Q: What does r2SCAN+rVV10 give for the (11-20) surface of trigonal Pb2Se3Sn (space group P-3m1) (film thickness 4.3 Å)?
A: The surface energy σ is 0.3 J/m².

Task: estimate the DFT-LDA result for the (11-20) surface of trigonal barium silicide (space group P-3m1) (film thickness 10.1 Å) (remark: doubtful: it includes the strain energy of another functional's geometry).
Answer: surface energy σ 0.7 J/m²

Q: What does DFT (PBEsol) give for the (010) surface of orthorhombic HfN3TiZr (space group Imm2) (film thickness 4.5 Å) (remark: doubtful: it includes the strain energy of another functional's geometry)?
A: The surface energy σ is 1.7 J/m².

Task: estimate the SevenNet-0 (machine-learned potential) result for the (110) surface of tetragonal FeMnNiPd (space group P4mm) (film thickness 7.6 Å).
Answer: surface energy σ 1.2 J/m²

Task: estimate the SevenNet-0 (machine-learned potential) result for the (100) surface of monoclinic AgCuZr4 (space group C2/m) (film thickness 5.7 Å).
Answer: surface energy σ 1.9 J/m²

Measurements on CaO (Fm-3m) find a mean surface energy of 1.31 J/m² (296 K, total surface energy, heat of solution).
Q: What does DFT (PBE) give for the (001) surface of rock-salt burnt lime (film thickness 14.3 Å) (remark: doubtful: it includes the strain energy of another functional's geometry)?
A: The surface energy σ is 0.6 J/m².

Task: estimate the PET-OMAD-S (machine-learned potential) result for the (100) surface of orthorhombic CsSrBr3 (cesium strontium bromide) (space group Pnma) (film thickness 4.2 Å).
Answer: surface energy σ 0.2 J/m²

Task: estimate the DFT-LDA result for the (110) surface of tetragonal WGe2 (tungsten digermanide) (space group I4/mmm) (film thickness 14.0 Å) (remark: doubtful: it includes the strain energy of another functional's geometry).
Answer: surface energy σ 2.0 J/m²

Task: estimate the DFT (PBE) result for the (0001) surface of rhombohedral TiW4 (space group R-3m) (film thickness 13.8 Å).
Answer: surface energy σ 3.3 J/m²

Task: estimate the PET-OMat-S (machine-learned potential) result for the (001) surface of monoclinic Al2Cu (space group P2/m) (film thickness 6.6 Å).
Answer: surface energy σ 0.9 J/m²

Q: What does r2SCAN meta-GGA give for the (11-20) surface of rhombohedral ordered In0.4Ga0.6As0.8Sb0.2 (space group R3m) (film thickness 8.4 Å)?
A: The surface energy σ is 0.5 J/m².

Task: estimate the DFT (PBEsol) result for the (11-20) surface of trigonal Hf2P2S (space group P-3m1) (film thickness 3.8 Å).
Answer: surface energy σ 0.7 J/m²